Computed values

rev-vdW-DF2 gives the reaction Ti(CH3CH(CH2)O)(CH3CH(CH3)O)3* → Ti(CH3CH(CH3)O)3* + CH3CH(CH2)O* on Si/Ti-terminated C54-TiSi2(131) (axes a < b < c) (remark: the saddle has no imaginary mode on a rigid slab) a Ti-O bond length in the transition state (breaking bond) of 2.07 Å, a q_Bader(ads) at the TS of -1.32 e and a ZPVE correction to the forward barrier height of -0.01 eV.